Calculated properties

r2SCAN, for the best-conducting or the mean polarisation predicts that tetragonal NaIrB [P4/nmm, No. 129] (remark: above a zero of ε1 at 1.36 eV that is too damped to count) has an energy of the lowest-lying plasmon mode for the most conducting or the mean polarization of 8.82 eV.

r2SCAN, for the best-conducting or the mean polarisation gives HgTaS2 [P63/mmc] an energy of the lowest-lying plasmon mode for the most conducting or the mean polarization of 1.38 eV.